Simulation summary

Formula	Space group	Theory	Remark	Result
CaPdAuBi	F-43m	r2SCAN meta-GGA	-	absorption of a small sphere in water (400 to 700 nm) 22 μm²/μm³; absorption of a small sphere in water (700 to 1350 nm) 3.5 μm²/μm³
La2Rh3ZnSi4	P-4m2	r2SCAN meta-GGA	-	plasma frequency 3.99 eV; rms Fermi velocity 4.50 ×10⁵ m/s; resistivity times mean free path 14.9 ×10⁻¹⁶ Ω m²; lowest plasma frequency 2.38 eV; highest plasma frequency 4.59 eV; resistivity times mean free path along best axis 11.7 ×10⁻¹⁶ Ω m²
Mg5Al9	R-3m	r2SCAN meta-GGA	-	states at the Fermi level 0.38 per eV per atom
AgTeO4	P-1	r2SCAN shifted to the HSE06 gap	-	computed onset above band gap 0.23 eV; onset of direct absorption at 10 per μm 1.99 eV
LaPdPtSi	P4/nmm	r2SCAN meta-GGA	-	plasma frequency 4.47 eV; rms Fermi velocity 5.76 ×10⁵ m/s; resistivity times mean free path 14.6 ×10⁻¹⁶ Ω m²; lowest plasma frequency 4.30 eV; highest plasma frequency 4.56 eV; resistivity times mean free path along best axis 13.4 ×10⁻¹⁶ Ω m²
C14H26AuF6N10Ni2O4P	P-1	r2SCAN+rVV10	-	field gradient Vzz (Ni) -0.97 ×10²¹ V/m²; field gradient's asymmetry (Ni) 0.26; quadrupole coupling size (Ni) 3.81 MHz; highest NQR line (Ni) 1.93 MHz; field gradient Vzz (P) -0.43 ×10²¹ V/m²; field gradient's asymmetry (P) 0.27
Ba2FePdO6	Fm-3m	HSE06 hybrid DFT	-	computed band gap 0.10 eV
K2Cu3RhF12	P-1	r2SCAN+U	-	electrons per atom (filled shells, F 2p) 5.7; band centre from the valence band top (filled shells, F 2p) -3.71 eV
FeV(PO4)2F2	P-1	r2SCAN+U	-	distance to the next valence band of its spin 0.17 eV
Sc2MgTiO	P4/mmm	r2SCAN meta-GGA	-	log moment slope with log volume 2.04; hydrostatic bulk modulus 94.7 GPa
Y2Mn2Co15	R-3m	r2SCAN meta-GGA	-	field gradient Vzz (Y) 2.99 ×10²¹ V/m²; field gradient's asymmetry (Y) 0.00; field gradient Vzz (Mn) 4.08 ×10²¹ V/m²; field gradient's asymmetry (Mn) 0.00; quadrupole coupling size (Mn) 32.5 MHz; highest NQR line (Mn) 9.76 MHz
CaZnF4	I4_1/a	r2SCAN meta-GGA	-	r2SCAN gap without the coupling 6.05 eV
CdSe (cadmium selenide)	Pmmn	r2SCAN+rVV10	-	distance to the next valence band 0.00 eV
RhCu2Zn6	C2/m	r2SCAN meta-GGA	metallic, and in good metals electrons carry most of the heat	bulk over shear modulus 2.94; longitudinal sound speed 4.64 km/s; transverse sound speed 2.25 km/s; mean sound speed 2.52 km/s; Debye temperature 318 K; minimum lattice thermal conductivity 0.91 W/(m K)
La3ScO	Pm-3m	r2SCAN+rVV10	-	colour CIELAB (L*) 87; colour CIELAB (a*) 0.00; colour CIELAB (b*) 3; colour CIELAB (C*) 3
Ag(XeF2)2(PF6)	I4/mcm	r2SCAN+rVV10	-	quadrupole coupling size (Xe) 650 MHz; highest NQR line (Xe) 325 MHz